Calculated properties

4H-carborundum, complex of Mg on the Si site and a C antisite on the Si site, on the hexagonal site of Si and the quasi-cubic site of Si, net spin 3 μB at charge +1 and 2 μB at charge 0 by r2SCAN (remark: the spin is unsure) => mass-weighted displacement ΔQ between charge states +1 and 0 0.64 amu^½ Å, maximum ionic displacement between the +1 and 0 charge states 0.07 Å
the reaction SiH2I2* → SiH2I* + I* on Si-terminated tetragonal MoSi2(112) precovered with 1.8 C6H6 per nm², 1.65 nm² cell by rev-vdW-DF2 (remark: this method missed its lab check on clean surfaces' barriers; the clean surface's cell may differ in width) => ΔΔE_TS (covered − clean, each vs. gas phase) 0.09 eV
Ta4N3 (I4/mmm), H trapped at a vacancy of N, the lowest of the inequivalent N sites, H next to 6 Ta, including the vacancy's formation, H taken from H2 gas, removed N referred to the pure element by r2SCAN+rVV10 on rescaled r2SCAN geometries (remark: not checked against measurements; a site further from the vacancy may bind it more) => solution energy without ZPE correction 1.93 eV, energy of dissolution (r2SCAN ZPVE included) 1.97 eV
antipolar orthorhombic (Pbca) Hf₀.₂₅Zr₀.₇₅O₂ doped with 6.25 cat.% Y, charge-compensated by oxygen vacancies on 1.56% of the O sites, stress-free, one quasi-random Zr23Hf7Y2O63 cell by HSE06 on r2SCAN+rVV10 geometries (remark: not checked against measurements) => E − E_Pca2_1 -5.1 meV per formula unit
Se-for-N substitution at a threefold N bonded to three Ga, close to the Al₂SiO₅-on-GaN(0001) interface, 1.2 Å into the GaN from interface 2, the N face, (000-1), of GaN against Al2SiO5 by HSE06 (remark: one site in one model; shallow levels aren't counted; includes a wider rearrangement of the stack; the carrier is trapped on other atoms nearby) => q(EF = E_VBM), GaN 1 e, q(EF = E_CBM), GaN 0.00 e
the Σ3 (110) twist grain boundary in rock-salt HfN by PBEsol + Landauer transport (remark: the same calculation in r2SCAN missed its lab check on pure metals' clean boundaries) => area-normalized resistance 2.46 fΩ m², average reflection probability R 74.1 %, G/A (Landauer) 0.3008 ×10¹⁵ S/m²
HNMe2 adsorbed on AlN(10-10), with one OH on each top Al and one H on each top N, coverage 1.08 per nm², intact by RPBE-D3//r2SCAN+rVV10 (remark: not checked against measurements; the surface is metastable, as it has a lower form) => adsorption energy (negative if bound) -0.60 eV
the reaction CH3CH2CH3* → CH3CHCH3* + H* on Si/Ti-terminated Ti5Si3(0001) by harmonic transition-state theory on RPBE//rev-vdW-DF2 (remark: the program warned about an electronic state) => log10 of the reverse rate constant in s⁻¹ at 300 °C, per site at unit coverages -3.5, log10 of the reaction probability per incident gas molecule at 300 °C -12.0
H adatom added to Co/Si-terminated CoSi(100) precovered with H at 15.4 nm⁻², 1.56 nm² cell by rev-vdW-DF2 (remark: this method missed its lab check on clean surfaces) => formation energy referenced to gas-phase H₂ -0.04 eV
MoF₆ + CH₃CH₂OH → Mo(CH₃CH₂O)F₅ + HF (gas-phase protonolysis) by r2SCAN-D4//ωB97X-D3(BJ) (remark: the same calculation in ωB97M-V missed its lab check on transition metals' reaction enthalpies) => reaction enthalpy ΔHr (298 K) -33.0 kJ/mol
Cr at the Ru(0001)/Ta-terminated WC-type TaN(0001) coincidence interface, one solute atom per 1.01 nm², matched at 16:13 surface cells, rotated by 13.9°, TaN strained by 2.2% and 2.2% by RPBE (remark: the same calculation in r2SCAN missed its lab check; an idealized interface, with no sites tried inside the TaN; the conductor would break within itself first) => Rice-Wang change in work of separation per solute atom, solute on the Ru fracture surface (negative if embrittling) -0.36 eV
gas-phase addition Mo((CH3)3CN)2(N(CH3)2)2 + HCl → Mo((CH3)3CNH)((CH3)3CN)(N(CH3)2)2Cl by ωB97X-D3(BJ) => Hirshfeld partial charge on Mo in the reaction product 0.79 e
zinc blende cadmium(II) telluride (F4̄3m), Bi on the Cd site, charge +1, atom: Te with 3 Cd at 2.88 Å and 1 Bi at 3.02 Å, 3.0 Å from the defect by r2SCAN ΔSCF (remark: such values missed their lab check, which had only other elements) => Te 3d core-level shift (CLS) referenced to the ideal bulk crystal 0.31 eV, Te 3d BE shift due to initial-state effects, relative to the perfect lattice 0.52 eV, ΔEB(Te 3d) due to final-state effects (vs. the pristine host) -0.21 eV
Ru(cyclo[CCHCHCHCH])Cp adsorbed on Al/Ru-terminated RuAl(110) by rev-vdW-DF2 (remark: an adsorbate's ring lies on the surface, and has nearly left its metal) => nearest-neighbour distance from adsorbate Ru to surface Ru 2.53 Å, shortest Ru–Al bond length between adsorbate and surface 2.60 Å, shortest C–Al bond length between adsorbate and surface 2.13 Å, shortest C–Ru bond length between adsorbate and surface 2.22 Å, max. Ru-C bond length (adsorbate) 2.31 Å, longest C-C bond length in the adsorbate 1.49 Å
α-Al2O3 (R-3c), Cl on O's site next to F on O's site, charge -1, spin 1/2, about C1 symmetry, nucleus: O with 3 Al at 1.76 to 1.85 Å, 2.6 Å from the atom with the most spin by HSE06 (remark: this charge is never the stable one) => smallest-magnitude principal value of the ¹⁷O hyperfine tensor -53.7 MHz, intermediate-magnitude principal value of the ¹⁷O hyperfine tensor -53.8 MHz, largest-magnitude principal value of the ¹⁷O hyperfine tensor -73.3 MHz, core spin-polarisation contribution to A_iso(¹⁷O) 4.32 MHz
bond scission in Co(CO)₃(NO)* to give Co(CO)₂(NO)* and CO* on Si-terminated CoSi₂(111) with a pre-existing I adlayer of 5.4 atoms per nm², 1.12 nm² cell by r2SCAN+rVV10//rev-vdW-DF2 (remark: the same calculation in rev-vdW-DF2 missed its lab check on clean surfaces' barriers; DFT didn't follow the whole path; the clean surface's value is doubtful; it binds differently on the clean surface) => ΔΔE_TS (covered − clean, each vs. gas phase) 0.13 eV